Calculated properties

| Compound | Symmetry | Method | Remark | CBM effective mass [m_0] |
|---|---|---|---|---|
| cubic Mg4SiGeO8 | F-43m, cubic | DFT-PBEsol | - | 0.36 |
| Ba2AlAsO6 | Fm-3m | TASK | - | 0.29 |
| monoclinic Ga2BNP2 | Cm, monoclinic | DFT-r2SCAN | - | 0.34 |
| tetragonal Ba3SrS4 | P4/mmm, tetragonal | vdW-DF | doubtful | 0.44 |
| monoclinic Y4O4IBr3 | Cm, monoclinic | rVV10 | - | 1.27 |
| FrLiHgTeSe | C2221 | vdW-DF-cx | - | 0.11 |
| orthorhombic Ba4SeS2Te | Pmmm, orthorhombic | DFT-r2SCAN | doubtful | 0.41 |
| orthorhombic AlYO3 | Pmc2_1, orthorhombic | r²SCAN+rVV10 | - | 0.86 |
| rhombohedral SnCdPb2Te4 | R3m, rhombohedral | DFT-r2SCAN | - | 0.17 |
| trigonal CsGeAs | P3m1, trigonal | PBEsol+D3 | doubtful: the gap is so narrow that the bands may be inverted | 0.18 |
| orthorhombic AgRbH2Cl4 | I222, orthorhombic | PBEsol+D3 | - | 0.45 |
| trigonal Zn2Cd4STe5 | P3m1, trigonal | TASK | - | 0.21 |
| monoclinic NiZn5O6 | C2/m, monoclinic | DFT-PBEsol | - | 0.21 |
| Sr4SeS3 | Pm-3m | DFT-r2SCAN | - | 0.41 |
| rhombohedral BaSb2O4 | R-3m, rhombohedral | r²SCAN+D4 | - | 1.47 |
| hexagonal LiClF2 | P6_3/mmc, hexagonal | DFT (LDA) | - | 0.89 |
| tetragonal Al2CO | I-42d, tetragonal | rMS-RPBEl | - | 0.37 |
| hexagonal Zn2Sr2Sb2O | P6_3/mmc, hexagonal | DFT-PBEsol | - | 0.25 |
| MgCd2HgTe4 | Pm | GLLB-SC | - | 0.08 |
| orthorhombic Nb2BaO6 | Pbam, orthorhombic | DFT-PBEsol | - | 0.92 |
| Ba5Sb2P2 | Cc | MS-PBEl | doubtful | 1.24 |
| AgCd2AlS4 | I-42m | vdW-DF3-opt1 | - | 0.16 |
| tetragonal PbPt2Ti2Si | P-4m2, tetragonal | mTASK | - | 1.31 |
| SrMg5Bi4 | P-3m1 | DFT-r2SCAN | - | 0.27 |